First-principles data

non-crystalline SiO2 with 4.1 surface OH groups per square nanometer, reaction O-H* + Hf(MeCp)2Me(OMe) → O-Hf(MeCp)2(OMe)* + CH4 (Hf(MeCp)2Me(OMe) = methoxo(methyl)bis(methylcyclopentadienyl)hafnium) at a full inhibitor layer of bis(dimethylamino)dimethylsilane (bound by SiMe2(NMe2)2 + H* → SiC4H12N* + C2H7N; 2.1 per nm²), less one molecule per cell,, 1.45 nm² supercell, gas pressure 10 Pa | transition-state theory on rev-vdW-DF2//r2SCAN+rVV10 (remark: not checked against measurements; one patch of a glass that a learned potential made; the reference layer relaxed to a lower form; the slab has a lower form; with estimated vibrations) | log10 of the net rate per site in s⁻¹, ignoring competing reactions (150 °C): -8.1 | log10 of the net rate per site in s⁻¹, ignoring competing reactions (250 °C): -7.3 | log10 of the net rate per site in s⁻¹, ignoring competing reactions (350 °C): -6.7
amorphous Si3N4 with 4.3×10¹⁴ cm⁻² NH2 and 4.3×10¹⁴ cm⁻² NH, reaction FC6H4NH2 → C6H5FN* + H* (by N-H scission, opening one of the surface's Si-N bonds), 1.16 nm² supercell, gas pressure 10 Pa | transition-state theory on rev-vdW-DF2//r2SCAN+rVV10 (remark: this method missed its lab check on sticking probabilities; a lower path may exist; its edge-sharing tetrahedra may be unusually reactive; one patch of a glass that a learned potential made; the adsorbed and transition states count from slightly different forms of the surface; the product can fall back, so it assumes a further step that takes 1 s; the slab has a lower form) | log10 of the net rate per site in s⁻¹, ignoring competing reactions (150 °C): -9.3 | log10 of the net rate per site in s⁻¹, ignoring competing reactions (250 °C): -8.7 | log10 of the net rate per site in s⁻¹, ignoring competing reactions (350 °C): -9.5 | log10 of the net rate per site in s⁻¹, ignoring competing reactions (450 °C): -10.1